- thortveitite-type indium disilicate, Co_In, 1 of 6 replaced: DFT-r2SCAN calculated ε(lowest unoccupied) − ε(highest occupied) 0.920 eV
- Al6C3N2 in R-3m: vdW-DF3-opt1 calculated ε(lowest unoccupied) − ε(highest occupied) 0.000 eV
- cubic KVCl6 in F-43m, #216, Va_V^{×}, 32-site supercell: DFT-HSE06 calculated ε(lowest unoccupied) − ε(highest occupied) 1.053 eV, total magnetization of the cell 1 μ_B, highest spin moment of any atom 0.953 μ_B
- monazite-type BiPO4 in P21/c, Si substituting for P, 25% Si: LC-ωPBE calculated ε(lowest unoccupied) − ε(highest occupied) 7.028 eV, total magnetization of the cell 1 μ_B, highest spin moment of any atom 0.742 μ_B
- hexagonal Cd3SSe2 in P6_3mc, #186, Cd_i^{×}, 48-site supercell: mTASK calculated ε(lowest unoccupied) − ε(highest occupied) 0.341 eV
- triclinic AgAuS2 in P-1, #2, Cu_Ag, 1 of 9 replaced: DFT-r2SCAN calculated ε(lowest unoccupied) − ε(highest occupied) 0.081 eV
- trigonal Ga6PAs2Sb3 in P3m1, #156, Sb_P^{×}, 48-site supercell: DFT-HSE06 calculated ε(lowest unoccupied) − ε(highest occupied) 0.144 eV
- tetragonal ordered Cd0.25Hg0.75Se in I-42m, #121, I_Se, 1 of 16 replaced: r2SCAN+rVV10 calculated ε(lowest unoccupied) − ε(highest occupied) 0.000 eV
- monoclinic ordered CdSnAs0.5Sb1.5 in C2, #5, Ag_Cd, 1 of 8 replaced: DFT-r2SCAN calculated ε(lowest unoccupied) − ε(highest occupied) 0.000 eV
- orthorhombic ordered Cd0.25Zn0.75Se0.5Te0.5 in Amm2, #38, Vac_Cd^{×}, 32-site supercell: DFT-PBEsol calculated ε(lowest unoccupied) − ε(highest occupied) 0.000 eV
- BaO6Cl2 in Fdd2, N substituting for O (site 2 of 3), 1 in 24: DD-r2SCANH calculated ε(lowest unoccupied) − ε(highest occupied) 5.781 eV, total magnetization of the cell 1 μ_B, highest spin moment of any atom 0.461 μ_B
- rhombohedral Ba2ScBiO6 in R-3, #148, Li_i^{×}, 30-site supercell: DFT-HSE06 calculated ε(lowest unoccupied) − ε(highest occupied) 0.694 eV, highest spin moment of any atom 0.169 μ_B